Calculated properties

Compound; Space group; Method; Mean atomic volume [Å³/atom]
MgNiP₂O₇; Cc; r2SCAN+U; 10.8